1. amorphous oxide with a metal composition of In:Ga:Zn = 2:1:3, O atom (bonded to 1 In and 3 Zn; 2.81 Å from the defect) at interstitial H (charge -1; as H on metal; nearest metals Zn at 1.6 Å, Zn at 1.7 Å, Ga at 2.5 Å, Zn at 2.5 Å and Ga at 3.0 Å): HSE06 on r²SCAN geometries (remark: such values missed their lab check; a learned potential made the glass; usually not the lowest form at this charge) oxygen-17 quadrupolar coupling C_Q -3.24 MHz
2. rock-salt PbS, oxygen at an interstitial site: r²SCAN+rVV10 with HSE06 band edges (remark: a further charge may be stable; a lower state may be missing; this method missed its lab check) highest stable charge state 0.00 e, q_min (lowest stable charge state) -2 e